First-principles data

LAK on r2SCAN geometries gives a Ga atom (neighbours O at 1.83, 1.83 and 1.86 Å; H at 1.67 Å; nearest metal In at 3.03 Å; 1.67 Å from the defect) at an O vacancy holding two H (charge +2; as one H on metal and a hydroxyl; the missing O was bonded to 2 In, 1 Ga and 1 Zn; nearest metals Ga at 1.7 Å, Zn at 2.0 Å, In at 2.6 Å, In at 2.9 Å and Ga at 3.1 Å) in InGaZnO4 (amorphous, low density, 5.53 g/cm³) (remark: such values missed their lab check; a learned potential made the glass) a gallium-71 quadrupolar coupling C_Q of -15.5 MHz and a quadrupole asymmetry parameter η of 0.62.